Simulation summary

DFT-r2SCAN run on Pd5Ge3 (C2/c), (11-1)-oriented surface (remark: perhaps lowered by a distortion) finished: surface energy per unit area = 1.06 J/m^2
DFT-r2SCAN run on ZrAs2 (Pnnm), (101) surface finished: surface energy per unit area = 1.08 J/m^2
r²SCAN+rVV10 run on GaAl3Sb3As (Pmn2_1), (110)-oriented surface finished: surface energy per unit area = 0.71 J/m^2
r²SCAN+rVV10 run on (CO2)(SO2F2) (P-42_1m), (100)-oriented surface finished: surface energy per unit area = 0.12 J/m^2
DFT-r2SCAN run on β-NaGaO2, (110)-oriented surface finished: surface energy per unit area = 1.13 J/m^2
DFT-r2SCAN run on EuNi2As2 (P4/nmm), (101)-oriented surface finished: surface energy per unit area = 1.00 J/m^2
DFT-r2SCAN run on CaAg3F6 (Cmmm), (131)-oriented surface (remark: may be polar) finished: surface energy per unit area = 0.43 J/m^2
DFT-r2SCAN run on Mg2ZnF6 (P4_2/mnm), (103)-oriented surface finished: surface energy per unit area = 0.82 J/m^2
r²SCAN+D4 run on Sc2TaS6 (C2/m), (001) surface finished: surface energy per unit area = 0.14 J/m^2
DFT-r2SCAN run on Ti6Ta3Au4C6 (R-3m), (0001)-oriented surface finished: surface energy per unit area = 0.90 J/m^2
r²SCAN+rVV10 run on BaCa2Te3 (P-3m1), (01-14) surface finished: surface energy per unit area = 0.42 J/m^2
DFT-r2SCAN run on Ga4V7O16 (R-3m), (0001)-oriented surface finished: surface energy per unit area = 0.76 J/m^2
DFT-r2SCAN run on Ag3CdO4 (P-43n), (111) surface finished: surface energy per unit area = 0.89 J/m^2
DFT-r2SCAN run on TlCo3O6 (Cmcm), (001)-oriented surface, spin-paired calculation (remark: may be polar) finished: surface energy per unit area = 0.50 J/m^2
r²SCAN+rVV10 run on NaAlSnP2 (R3m), (0001)-oriented surface (remark: may be polar) finished: surface energy per unit area = 0.57 J/m^2
DFT-r2SCAN run on KInH4 (Pnma), (211)-oriented surface (remark: perhaps lowered by a distortion) finished: surface energy per unit area = 0.14 J/m^2
DFT-r2SCAN run on Pt2Sb3 (R-3), (10-10)-oriented surface finished: surface energy per unit area = 0.72 J/m^2
DFT-r2SCAN run on BaCa3Mg8N8 (P-3m1), (10-10) surface finished: surface energy per unit area = 1.08 J/m^2
r²SCAN+rVV10 run on Cs2MgCd2Te4 (Ibam), (011)-oriented surface finished: surface energy per unit area = 0.35 J/m^2
r²SCAN+rVV10 run on Sn2GeO6 (P4_2/mnm), (110)-oriented surface finished: surface energy per unit area = 1.45 J/m^2
r²SCAN+rVV10 run on ZnSnP2 (R3m), (11-20)-oriented surface finished: surface energy per unit area = 0.90 J/m^2
r²SCAN+U+rVV10 run on MoSiO5 (P4/n), (001)-oriented surface finished: surface energy per unit area = 0.37 J/m^2
DFT-r2SCAN run on LaIr2Al9 (P6/mmm), (20-21) surface finished: surface energy per unit area = 1.22 J/m^2
DFT-r2SCAN run on Zn5Ga16Sn3SbAs23 (P1), (100)-oriented surface finished: surface energy per unit area = 0.63 J/m^2